{"compound": "Cu3NiY2", "space_group": "Pmm2", "method": "r²SCAN", "EFG tensor eigenvalue Vzz for Ni [×10²¹ V/m²]": 3.38, "asymmetry parameter of the electric field gradient at Ni": 0.18, "absolute value of the nuclear quadrupole coupling constant of nickel [MHz]": 13.2, "highest zero-field quadrupole resonance frequency of the Ni nuclei [MHz]": 6.66}
{"compound": "MgRuSbO6", "space_group": "P42nm", "method": "r²SCAN", "computed lowest direct bandgap [eV]": 0.64, "computed fundamental gap including spin–orbit effects [eV]": 0.60}